Computed values

When a Ga atom (bonded to 5 O; 2.83 Å from the defect) at interstitial H (charge -1; as a hydroxyl; nearest metals In at 2.3 Å, Ga at 2.5 Å, In at 2.5 Å, Ga at 2.8 Å and Zn at 3.0 Å) in InGaZnO$_{4}$ (amorphous, quench rate = 3 K/ps) is calculated with HSE06 on r2SCAN geometries (remark: such values missed their lab check; a learned potential made the glass; metals trap two of the electrons, and in HSE06 such forms are almost never as stable as charge +1), the ⁷¹Ga quadrupole coupling constant (C_Q) is 27.3 MHz.